DFT results

gaseous Co(CF3)(CO)4⁺, doublet, cation of: tetracarbonyl(trifluoromethyl)cobalt by ωB97X-D3(BJ) => Hirshfeld charge on the Co atom 0.12 e, Hirshfeld charge on the trifluoromethyl ligand -0.04 e, least positive Hirshfeld charge on one carbonyl ligand 0.21 e, most positive Hirshfeld charge on one carbonyl ligand 0.24 e, Hirshfeld spin population on the Co atom 1.01, Hirshfeld spin population on the trifluoromethyl ligand -0.09